Calculated properties

HSE06 predicts that a Sc<sub>Ti</sub> center in Ti<sub>3</sub>Ir<sub>2</sub>Sn<sub>3</sub> (P-62m) (substitution level 1/9) has a substitution energy of -0.60 eV. r²SCAN gives an Al<sub>Ge</sub> center in ZrPtGe (P6<sub>3</sub>mc) (substitution level 1/12) a substitution energy of -0.45 eV. MACE-MPA-0 (machine-learned potential) predicts that a Mo<sub>W</sub> center in Ta<sub>2</sub>W (C2/m) (substitution level 1/12) has a substitution energy of -0.15 eV. PBEsol predicts that Pt substituting for Al in MgAl2O4 (I41/amd) (1 in 8) has a substitution energy of 7.99 eV. PBEsol gives Ni substituting for Si (next to 3 Co, 3 Mo, 1 Ru and 3 Si) in Mo3RuCo2Si3 (P3m1) (1 in 12) a substitution energy of 1.99 eV. PET-MAD-S 1.6 (machine-learned potential) predicts that an As<sub>P</sub> center in Al<sub>5</sub>PSb<sub>4</sub> (Cm) (substitution level 1/5) has a substitution energy of 0.03 eV. r²SCAN predicts that a Bi<sub>Zr</sub> center in Mg<sub>2</sub>HfZrN<sub>4</sub> (P2/m) (substitution level 1/4) has a substitution energy of 7.98 eV. r²SCAN predicts that a Sc<sub>Ti</sub> center (site 3 of 3) in PbTi<sub>3</sub>O<sub>7</sub> (P2<sub>1</sub>/m) (substitution level 1/12) has a substitution energy of 1.05 eV. r²SCAN gives a Cr<sub>Ti</sub> center in Ag<sub>2</sub>CuTiS<sub>4</sub> (I-42m) (substitution level 1/4) a substitution energy of 2.22 eV. r²SCAN gives a Zr<sub>Ca</sub> center (next to 8 In, 3 Pt and 2 Sn) in Ca<sub>2</sub>Pt<sub>2</sub>In<sub>3</sub>Sn (Cm) (substitution level 1/8) a substitution energy of 1.10 eV. PBEsol predicts that a Si<sub>Al</sub> center (site 2 of 2) in Zr<sub>8</sub>Al<sub>4</sub>CN<sub>3</sub> (P-3m1) (substitution level 1/12) has a substitution energy of -0.35 eV. optPBE-vdW gives a Ta<sub>Hf</sub> center in HfMn<sub>4</sub>In (F-43m) (substitution level 1/4) (remark: doubtful: it includes the strain energy of another functional's geometry) a substitution energy of 0.65 eV.